Computed values

compound; system; method; remark; ΔE_diss(0 K) [eV]
gas-phase dissociation Al(Me-amd)⁺ → Al⁺ + Me-amd; Me-amd: N,N'-dimethylacetamidinato; ωB97M-V//ωB97X-D3(BJ); not checked against measurements; 3.44
the gas-phase dissociation TiCl3(NH2)⁺ → TiCl2(NH2) + Cl⁺; -; ωB97M-V//ωB97X-D3(BJ); not checked against measurements; 6.91
the gas-phase dissociation Fe(CO)4(SMe2)⁺ → Fe(CO)4 + Me2S⁺; -; ωB97M-V//ωB97X-D3(BJ); "not checked against measurements; the double hybrid and the other functionals disagree; a ground state's spin is unsure"; 3.17
the gas-phase dissociation NF2Br⁺ → NF2⁺ + Br; -; ωB97M-V//ωB97X-D3(BJ); not checked against measurements; 1.68
gas-phase dissociation SiF2(OMe)⁺ → SiF(OMe)⁺ + F; -; ωB97M-V//ωB97X-D3(BJ); not checked against measurements; 6.09
NH2 elimination from gaseous CoCl(NH2)⁺ yielding CoCl⁺; -; ωB97M-V//ωB97X-D3(BJ); "not checked against measurements; a ground state's spin is unsure"; 2.76
gas-phase dissociation CrO2H(OiPr)⁻ → CrO2H + OiPr⁻; -; ωB97M-V//ωB97X-D3(BJ); "not checked against measurements; the double hybrid and the other functionals disagree"; 4.59
the gas-phase dissociation MoF5(OH)⁻ → MoF4(OH)⁻ + F; -; ωB97M-V//ωB97X-D3(BJ); not checked against measurements; 4.22
gas-phase dissociation HfCl(NMe2)2⁺ → HfCl(NMe2) + NMe2⁺; -; ωB97M-V//ωB97X-D3(BJ); "not checked against measurements; the spin-orbit correction may lower a closed shell slightly too much; a ground state's spin is unsure; the ion is taken intact, though it has a lower isomer"; 6.64
the gas-phase dissociation Al(CF3)Cl⁺ (rearranged) → Al(CF3) + Cl⁺; -; ωB97M-V//ωB97X-D3(BJ); not checked against measurements; 9.91
Cl⁻ + InCl dissociation channel of isolated InCl2⁻; -; ωB97M-V//ωB97X-D3(BJ); not checked against measurements; 1.59
gas-phase dissociation HfCl3(NHMe)⁺ → HfCl2(NHMe) + Cl⁺; -; ωB97M-V//ωB97X-D3(BJ); not checked against measurements; 9.26
gas-phase dissociation Mo(Me-amd)⁻ → Mo + Me-amd⁻; Me-amd: N,N'-dimethylacetamidinato; ωB97M-V//ωB97X-D3(BJ); "not checked against measurements; a ground state's spin is unsure"; 1.45
gas-phase dissociation Zr(MeCp)Me⁻ → ZrMe⁻ + MeCp; -; ωB97M-V//ωB97X-D3(BJ); "not checked against measurements; a ground state's spin is unsure"; 4.15
reaction SiFCl⁺(g) → SiF(g) + Cl⁺(g); -; ωB97M-V//ωB97X-D3(BJ); not checked against measurements; 7.60
fragmentation of gas-phase Ta(OH)4⁺ to OH⁺ and neutral Ta(OH)3; -; ωB97M-V//ωB97X-D3(BJ); not checked against measurements; 12.15
gas-phase dissociation 4-NCC6H4NH2⁻ → C7H4N⁻ (SMILES N#Cc1cc[c]cc1) + NH2; parent molecule: 4-aminobenzonitrile; ωB97M-V//ωB97X-D3(BJ); "not checked against measurements; more diffuse functions might bind the anion more; the ion is at best metastable; a dipole-bound anion wouldn't show in this basis"; 2.53
gas-phase dissociation ZnEt(NH2)⁺ → Zn(NH2)⁺ + C2H5; -; ωB97M-V//ωB97X-D3(BJ); not checked against measurements; 2.35
gas-phase dissociation GeMeF⁻ → GeF⁻ + CH3; -; ωB97M-V//ωB97X-D3(BJ); not checked against measurements; 2.46
OCH2CF3 neutral loss (InCl2(OCH2CF3)⁻ → InCl2⁻, gas phase); -; ωB97M-V//ωB97X-D3(BJ); not checked against measurements; 2.19
gas-phase dissociation Ni(acac)⁻ → Ni⁻ + acac; acac: acetylacetonato; ωB97M-V//ωB97X-D3(BJ); not checked against measurements; 3.21
gas-phase dissociation ZnCl(OMe)⁻ → Zn(OMe)⁻ + Cl; -; ωB97M-V//ωB97X-D3(BJ); not checked against measurements; 3.56
gas-phase dissociation SiH2(NEt2)⁺ → SiH(NEt2)⁺ + H; -; ωB97M-V//ωB97X-D3(BJ); not checked against measurements; 3.85
O⁻ + MoO(OH) dissociation channel of isolated MoO2(OH)⁻; -; ωB97M-V//ωB97X-D3(BJ); not checked against measurements; 6.66
the gas-phase dissociation NMe2Pr⁺ → (CH3)2NCHCH2CH3⁺ + H; parent molecule: N,N-dimethylpropylamine; ωB97M-V//ωB97X-D3(BJ); not checked against measurements; 1.35
dissociation of Pt(CO)⁻ into Pt⁻ and CO in the gas phase; -; ωB97M-V//ωB97X-D3(BJ); "not checked against measurements; includes a large, rough spin-orbit shift"; 1.77
gas-phase dissociation SiMe2(NCO)⁻ → SiMe(NCO)⁻ + CH3; -; ωB97M-V//ωB97X-D3(BJ); not checked against measurements; 3.14
the gas-phase dissociation ZnI2⁻ → ZnI + I⁻; -; ωB97M-V//ωB97X-D3(BJ); not checked against measurements; 1.54
gas-phase dissociation GeHEt⁻ → GeEt⁻ + H; -; ωB97M-V//ωB97X-D3(BJ); not checked against measurements; 2.89
gas-phase dissociation TiCpMe⁻ → TiMe⁻ + Cp; -; ωB97M-V//ωB97X-D3(BJ); "not checked against measurements; a ground state's spin is unsure; more diffuse functions might bind the anion more"; 3.72
reaction HCOCl⁺(g) → CHCl(g) + O⁺(g); -; ωB97M-V//ωB97X-D3(BJ); "not checked against measurements; a ground state's spin is unsure"; 10.19
gas-phase dissociation Pt(CO)2(CNMe)⁻ → Pt(CO)(CNMe)⁻ + CO; CNMe: methyl isocyanide; ωB97M-V//ωB97X-D3(BJ); not checked against measurements; 0.92